Calculated properties

Compound; Symmetry; Case; Functional; Remark; Result
an extra Ag atom in organosilicate glass (SiCOH) with one methyl group to three Si; -; charge -1, Fermi level at mid-gap, mean over cells' lowest sites; r²SCAN; "not checked against measurements; the glass is a bond-switching model"; "solution energy relative to bulk Ag 4.22 eV; E_sol vs. isolated Ag atom 1.35 eV"
NbN; P-6m2; V_N–C complex, 6 Nb and 2 N around C, counting the energy to form the vacancy, diamond as the C source, removed N placed in a pure N reservoir; PBEsol on rescaled r²SCAN geometries; not checked against measurements; solution energy E_sol excluding zero-point energy 1.83 eV
NiSi2; Fm-3m; F trapped at a vacancy of Si, F next to 1 Si and 1 Ni, including the vacancy's formation, F taken from F2 gas, removed Si referred to the pure element; r²SCAN; not checked against measurements; "solution energy E_sol excluding zero-point energy -1.25 eV; zero-point-corrected energy of solution ΔE_sol -1.22 eV"
Ti2CN; I41/amd; tantalum interstitial defect (Ta_i), chemically ordered alloy; RPBE on r²SCAN geometries; "not checked against measurements; it pushes an atom of Ti off its site"; solution energy of Ta relative to bulk Ta 8.50 eV
Ir atom dissolved interstitially in amorphous ZrO2; -; q = +3 e, Fermi level in mid-gap, arithmetic mean over the global-minimum sites of the cells; DD-PBE0 on r²SCAN geometries; "not checked against measurements; a learned potential made the glass"; E_sol vs. isolated Ir atom -4.74 eV
Pd2Si; P-62m; sodium interstitial defect (Na_i); optB86b-vdW on r²SCAN geometries; not checked against measurements; solution energy of Na relative to bulk Na 1.26 eV
TiSi2; Fddd; rhenium interstitial defect (Re_i); PBEsol on r²SCAN geometries; "not checked against measurements; it pushes an atom of Ti off its site"; solution energy of Re relative to bulk Re 3.10 eV
Ni atom dissolved interstitially in amorphous La2Hf2O7; -; q = +2 e, Fermi level in mid-gap, arithmetic mean over the global-minimum sites of the cells; DD-PBE0 on r²SCAN geometries; "not checked against measurements; a learned potential made the glass"; E_sol vs. isolated Ni atom -3.18 eV
RhAl; Pm-3m; interstitial I, most stable site, I next to 2 Al and 4 Rh, host Al displaced off the lattice sites, I taken from I2 gas; r²SCAN; "not checked against measurements; the small cell strains the interstitial, raising its energy"; "solution energy E_sol excluding zero-point energy 12.53 eV; zero-point-corrected energy of solution ΔE_sol 12.56 eV"
VN; P-6m2; zirconium dopant on a vanadium site (Zr_V); PBEsol on r²SCAN geometries; not checked against measurements; dissolution energy of Zr with elemental bulk Zr and V as reference states 1.38 eV
additional Ag atom in organosilicate glass (SiCOH) with a 25% fraction of CH2 bridging groups; -; net charge 0, mean of per-cell minimum-energy sites; DD-PBE0 on r²SCAN geometries; "not checked against measurements; the glass is a bond-switching model"; E_sol vs. isolated Ag atom 0.07 eV
W; Pm-3n; Ca on W's site, the lowest of the inequivalent sites; optB86b-vdW on r²SCAN geometries; not checked against measurements; solution energy of Ca relative to bulk Ca 3.49 eV